formula & system & theory & remark & result \\
\hline
aqueous [Ag(NH$_3$)$_2$]⁺ ion & singlet with a linear ligand arrangement & ωB97M-V/SMD//B3LYP-D4 with 12 explicit outer waters & - & total intrinsic atomic orbital (IAO) charge on the outer waters 0.07 e \\
clean (110) surface of molybdenum & surface Mo atom (bonded to 10 Mo, and to S of the adsorbate; level with the adsorbate-free surface's top heavy atom) beside reacted SF6 (split into S (on Mo) and 6 × F (on Mo)), surface coverage 0.89 nm⁻² & RPBE ΔSCF on r2SCAN+rVV10 geometries & its lab check passed, but had no case like this; other products may be lower & Fermi-referenced Mo 3d5/2 XPS binding energy calibrated to a single measured peak 227.78 eV; ΔBE(Mo 3d5/2) vs. the substrate peak -0.12 eV \\
wurtzite AlN with 16.7% Ga on the cation sublattice & stress-free, one Al$_{40}$Ga$_8$N$_{48}$ SQS, most favourable unconstrained ferroelectric reversal path identified in a cell of 48 f.u. & DFT (LDA) & not checked against measurements & polarization reversal barrier 98.6 meV per formula unit \\
gas-phase ligand exchange between MoO$_2$I$_2$ and SiH$_2$Cl$_2$ to form MoH(O)$_2$I and SiHCl$_2$I & - & transition-state theory with Eckart tunneling on CCSD(T)//ωB97X-D3(BJ) & not checked against measurements; its basis overbinds saddles with such heavy atoms, so the barrier is probably too low & common logarithm of the high-pressure limiting rate coefficient in cm³ molecule⁻¹ s⁻¹ at 100 °C -31.1; common logarithm of the high-pressure limiting rate coefficient in cm³ molecule⁻¹ s⁻¹ at 200 °C -27.8; common logarithm of the high-pressure limiting rate coefficient in cm³ molecule⁻¹ s⁻¹ at 300 °C -25.6; common logarithm of the high-pressure limiting rate coefficient in cm³ molecule⁻¹ s⁻¹ at 400 °C -24.1 \\